Simulation summary

SevenNet-l3i5 (machine-learned potential) gives tetragonal Cr2V5Zr (I4/mmm) a Voigt–Reuss–Hill shear modulus of 29.09 GPa, a polycrystalline Young's modulus (Hill) of 82.47 GPa, a stiffness matrix element C11 of 242.6 GPa, a stiffness matrix element C12 of 132.8 GPa, a stiffness matrix element C13 of 128.8 GPa and a stiffness matrix element C33 of 233.9 GPa.
PET-OMat-S (machine-learned potential) predicts that tetragonal BiNb4Sb3Sn4 (I4mm) has a Voigt–Reuss–Hill shear modulus of 61.52 GPa, a polycrystalline Young's modulus (Hill) of 153.5 GPa, a stiffness matrix element C11 of 213.0 GPa, a stiffness matrix element C12 of 26.74 GPa, a stiffness matrix element C13 of 53.70 GPa and a stiffness matrix element C33 of 219.8 GPa.
PET-MAD-S 1.6 (machine-learned potential) gives monoclinic CdMg2Se4Zn (Cm) a Voigt–Reuss–Hill shear modulus of 19.44 GPa, a polycrystalline Young's modulus (Hill) of 51.70 GPa, a ν_VRH of 0.330, a v_L (polycrystal) of 4.199 km s⁻¹, a polycrystalline shear wave velocity of 2.117 km s⁻¹ and a Debye temperature (elastic) of 238.7 K.
SevenNet-0+D3(BJ) (machine-learned potential) predicts that monoclinic BaCs2Te4Zn2 (C2/m) has a Voigt–Reuss–Hill shear modulus of 7.31 GPa, a polycrystalline Young's modulus (Hill) of 18.88 GPa, a ν_VRH of 0.292, a v_L (polycrystal) of 2.212 km s⁻¹, a polycrystalline shear wave velocity of 1.198 km s⁻¹ and a Debye temperature (elastic) of 118.5 K.
MACE-MPA-0 (machine-learned potential) gives Pt4NiAl2Ru3 (Amm2) a Voigt–Reuss–Hill shear modulus of 94.91 GPa, a polycrystalline Young's modulus (Hill) of 250.3 GPa, a ν_VRH of 0.319, a v_L (polycrystal) of 5.049 km s⁻¹, a polycrystalline shear wave velocity of 2.604 km s⁻¹ and a Debye temperature (elastic) of 358.6 K.
MACE-MPA-0 (machine-learned potential) predicts that monoclinic AlLaNi (C2/m) has a Voigt–Reuss–Hill shear modulus of 24.92 GPa, a polycrystalline Young's modulus (Hill) of 65.28 GPa, a ν_VRH of 0.310, a v_L (polycrystal) of 3.921 km s⁻¹, a polycrystalline shear wave velocity of 2.058 km s⁻¹ and a Debye temperature (elastic) of 247.8 K. As measured, AlLaNi (phase not stated) has a Debye temperature of 228 K (calorimetric, heat capacity).
PET-OMAD-S (machine-learned potential) gives tetragonal Ag4AlCa5 (P4/mmm) a Voigt–Reuss–Hill shear modulus of 20.02 GPa, a polycrystalline Young's modulus (Hill) of 51.50 GPa, a stiffness matrix element C11 of 57.41 GPa, a stiffness matrix element C12 of 30.03 GPa, a stiffness matrix element C13 of 32.74 GPa and a stiffness matrix element C33 of 56.12 GPa.
PET-MAD-S 1.6+D3(BJ) (machine-learned potential) predicts that orthorhombic Cd2SeTe (Pmn2_1) has a Voigt–Reuss–Hill shear modulus of 13.49 GPa, a polycrystalline Young's modulus (Hill) of 36.70 GPa, a ν_VRH of 0.360, a v_L (polycrystal) of 3.283 km s⁻¹, a polycrystalline shear wave velocity of 1.537 km s⁻¹ and a Debye temperature (elastic) of 163.4 K.
MACE-MPA-0 (machine-learned potential) gives cubic LiMnNi2 (Fm-3m) a Voigt–Reuss–Hill shear modulus of 47.44 GPa, a polycrystalline Young's modulus (Hill) of 123.9 GPa, a stiffness matrix element C11 of 128.2 GPa, a stiffness matrix element C12 of 95.70 GPa, a stiffness matrix element C44 of 93.62 GPa and a ν_VRH of 0.306.
r2SCAN meta-GGA gives trigonal Cd5MgS3Te3 (P3m1) a Voigt–Reuss–Hill shear modulus of 15.02 GPa, a polycrystalline Young's modulus (Hill) of 40.76 GPa, a stiffness matrix element C11 of 68.22 GPa, a stiffness matrix element C12 of 38.70 GPa and a stiffness matrix element C13 of 33.44 GPa.
PET-OMAD-S+D3(BJ) (machine-learned potential) gives rhombohedral C4Cl3CoGeO4 (R3) (in the C4Cl3CoO4Si lattice) a Voigt–Reuss–Hill shear modulus of 3.79 GPa, a polycrystalline Young's modulus (Hill) of 9.97 GPa, a stiffness matrix element C11 of 14.14 GPa, a stiffness matrix element C12 of 8.79 GPa, a stiffness matrix element C13 of 2.82 GPa and a stiffness matrix element C33 of 24.01 GPa.
MACE-MPA-0 (machine-learned potential) gives orthorhombic B2Cd2Fe3 (Cmmm) a Voigt–Reuss–Hill shear modulus of 62.61 GPa, a polycrystalline Young's modulus (Hill) of 159.2 GPa, a ν_VRH of 0.272, a v_L (polycrystal) of 4.972 km s⁻¹, a polycrystalline shear wave velocity of 2.784 km s⁻¹ and a Debye temperature (elastic) of 401.2 K.
MACE-MPA-0 (machine-learned potential) gives Li2CP2 (I4/mmm) (remark: doubtful: it relaxed to a cell whose proportions differ from the given one's by over 8%) a Voigt–Reuss–Hill shear modulus of 2.75 GPa, a polycrystalline Young's modulus (Hill) of 7.89 GPa, a stiffness matrix element C11 of 24.34 GPa, a stiffness matrix element C12 of 19.80 GPa, a stiffness matrix element C13 of 18.55 GPa and a stiffness matrix element C33 of 24.94 GPa.
PET-MAD-S 1.6 (machine-learned potential) predicts that orthorhombic CuGaMg2Se4 (Ama2) has a Voigt–Reuss–Hill shear modulus of 21.70 GPa, a polycrystalline Young's modulus (Hill) of 57.35 GPa, a highest zone-center phonon frequency of the computed cell of 331.7 cm-1, an energy relative to the ordered I-42m structure of 21.61 meV atom⁻¹, a ν_VRH of 0.321 and a v_L (polycrystal) of 4.385 km s⁻¹.
MACE-MPA-0 (machine-learned potential) predicts that cubic Ir5NiSe8 (F-43m) has a Voigt–Reuss–Hill shear modulus of 40.53 GPa, a polycrystalline Young's modulus (Hill) of 108.9 GPa, a stiffness matrix element C11 of 173.9 GPa, a stiffness matrix element C12 of 87.68 GPa, a stiffness matrix element C44 of 38.88 GPa and a ν_VRH of 0.344.
vdW-DF2 predicts that trigonal BrCoTe (P3m1) (in the RhTeBr lattice) has a Voigt–Reuss–Hill shear modulus of 11.72 GPa, a polycrystalline Young's modulus (Hill) of 29.04 GPa, a stiffness matrix element C11 of 67.33 GPa, a stiffness matrix element C12 of 17.03 GPa and a stiffness matrix element C13 of 6.02 GPa.
r2SCAN meta-GGA predicts that Ag3TlGa2Se6 (I-4) has a Voigt–Reuss–Hill shear modulus of 15.24 GPa, a polycrystalline Young's modulus (Hill) of 41.73 GPa, a stiffness matrix element C11 of 67.89 GPa, a stiffness matrix element C12 of 46.95 GPa and a stiffness matrix element C13 of 46.68 GPa.
PET-OMAD-S (machine-learned potential) predicts that orthorhombic Al6NbTa (Cmmm) has a Voigt–Reuss–Hill shear modulus of 86.24 GPa, a polycrystalline Young's modulus (Hill) of 209.0 GPa, a highest zone-center phonon frequency of the computed cell of 378.4 cm-1, an energy relative to the ordered P4/mmm structure of -0.516 meV atom⁻¹, a ν_VRH of 0.212 and a v_L (polycrystal) of 6.381 km s⁻¹.
MACE-MPA-0 (machine-learned potential) predicts that hexagonal FeGeTi (P6_3/mmc) has a Voigt–Reuss–Hill shear modulus of 51.36 GPa, a polycrystalline Young's modulus (Hill) of 138.8 GPa, a stiffness matrix element C11 of 278.9 GPa, a stiffness matrix element C12 of 162.1 GPa, a stiffness matrix element C13 of 86.82 GPa and a stiffness matrix element C33 of 207.7 GPa.
CHGNet 0.3.0 (machine-learned potential) predicts that cubic Ca6CrO7S (F-43m) has a Voigt–Reuss–Hill shear modulus of 38.73 GPa, a polycrystalline Young's modulus (Hill) of 99.41 GPa, a stiffness matrix element C11 of 144.5 GPa, a stiffness matrix element C12 of 42.47 GPa, a stiffness matrix element C44 of 32.16 GPa and a ν_VRH of 0.283.
MACE-MPA-0 (machine-learned potential) predicts that tetragonal CaCoFeGeSi (P4mm) has a Voigt–Reuss–Hill shear modulus of 53.72 GPa, a polycrystalline Young's modulus (Hill) of 136.4 GPa, a stiffness matrix element C11 of 160.0 GPa, a stiffness matrix element C12 of 50.09 GPa, a stiffness matrix element C13 of 79.04 GPa and a stiffness matrix element C33 of 153.3 GPa.
MACE-MPA-0 (machine-learned potential) predicts that tetragonal Ba4CaO5 (I4/m) has a Voigt–Reuss–Hill shear modulus of 37.35 GPa, a polycrystalline Young's modulus (Hill) of 94.28 GPa, a stiffness matrix element C11 of 117.5 GPa, a stiffness matrix element C12 of 41.56 GPa, a stiffness matrix element C13 of 38.84 GPa and a stiffness matrix element C33 of 120.5 GPa.
MACE-MPA-0 (machine-learned potential) predicts that Mn4C2PSe (P-6m2) has a Voigt–Reuss–Hill shear modulus of 45.22 GPa, a polycrystalline Young's modulus (Hill) of 116.0 GPa, a stiffness matrix element C11 of 155.5 GPa, a stiffness matrix element C12 of 64.67 GPa, a stiffness matrix element C13 of 56.27 GPa and a stiffness matrix element C33 of 136.6 GPa.
PET-MAD-S 1.6 (machine-learned potential) gives orthorhombic BiIn2S4 (Imma) (remark: doubtful: it relaxed to a cell whose proportions differ from the given one's by over 8%) a Voigt–Reuss–Hill shear modulus of 8.94 GPa, a polycrystalline Young's modulus (Hill) of 25.15 GPa, a ν_VRH of 0.406, a v_L (polycrystal) of 3.299 km s⁻¹, a polycrystalline shear wave velocity of 1.312 km s⁻¹ and a Debye temperature (elastic) of 149.6 K.
r2SCAN meta-GGA predicts that monoclinic In2N4SnZn (Pm) has a Voigt–Reuss–Hill shear modulus of 60.06 GPa, a polycrystalline Young's modulus (Hill) of 157.8 GPa, a ν_VRH of 0.313, a v_L (polycrystal) of 5.749 km s⁻¹, a polycrystalline shear wave velocity of 2.998 km s⁻¹ and a Debye temperature (elastic) of 408.7 K.
GGA-PBEsol gives tetragonal AlFeLa2O6 (P4/mmm) (remark: doubtful) a Voigt–Reuss–Hill shear modulus of 119.8 GPa, a polycrystalline Young's modulus (Hill) of 301.8 GPa, a stiffness matrix element C11 of 370.6 GPa, a stiffness matrix element C12 of 128.1 GPa, a stiffness matrix element C13 of 136.0 GPa and a stiffness matrix element C33 of 342.6 GPa.
MACE-MPA-0 (machine-learned potential) predicts that YFeO3 (Imma) has a Voigt–Reuss–Hill shear modulus of 60.77 GPa, a polycrystalline Young's modulus (Hill) of 161.7 GPa, an energy relative to the R-3c phase of -14.11 meV atom⁻¹, a ν_VRH of 0.331, a v_L (polycrystal) of 6.699 km s⁻¹ and a polycrystalline shear wave velocity of 3.369 km s⁻¹. Measurements on YFeO3 (Pnma) find a longitudinal speed of sound of 6.9 km/s (single crystal) and a transverse speed of sound of 4000 m/s, or 4 km/s.
MACE-MPA-0 (machine-learned potential) predicts that orthorhombic Ge2Si3Sn5 (Imm2) has a Voigt–Reuss–Hill shear modulus of 17.79 GPa, a polycrystalline Young's modulus (Hill) of 48.18 GPa, a ν_VRH of 0.354, a H_V (empirical estimate) of 2.687 GPa, a v_L (polycrystal) of 4.007 km s⁻¹ and a polycrystalline shear wave velocity of 1.905 km s⁻¹.
PET-OMat-S (machine-learned potential) predicts that hexagonal Ga2InLa6 (P-62m) has a Voigt–Reuss–Hill shear modulus of 15.82 GPa, a polycrystalline Young's modulus (Hill) of 41.82 GPa, a stiffness matrix element C11 of 59.16 GPa, a stiffness matrix element C12 of 32.38 GPa, a stiffness matrix element C13 of 27.63 GPa and a stiffness matrix element C33 of 58.18 GPa.
GGA-PBEsol gives La3RhS2 (I4/mmm) a Voigt–Reuss–Hill shear modulus of 35.26 GPa, a polycrystalline Young's modulus (Hill) of 92.15 GPa, a stiffness matrix element C11 of 109.0 GPa, a stiffness matrix element C12 of 72.46 GPa, a stiffness matrix element C13 of 47.96 GPa and a stiffness matrix element C33 of 163.8 GPa.
SevenNet-0 (machine-learned potential) gives rhombohedral Ca2Cu3Zn (R-3m) a Voigt–Reuss–Hill shear modulus of 11.80 GPa, a polycrystalline Young's modulus (Hill) of 33.21 GPa, a stiffness matrix element C11 of 76.91 GPa, a stiffness matrix element C12 of 52.19 GPa, a stiffness matrix element C13 of 50.81 GPa and a stiffness matrix element C33 of 75.38 GPa.
SevenNet-0 (machine-learned potential) predicts that Ba6SnO8 (Fm-3m) has a Voigt–Reuss–Hill shear modulus of 35.63 GPa, a polycrystalline Young's modulus (Hill) of 90.94 GPa, a stiffness matrix element C11 of 115.9 GPa, a stiffness matrix element C12 of 43.67 GPa, a stiffness matrix element C44 of 35.31 GPa and a ν_VRH of 0.276.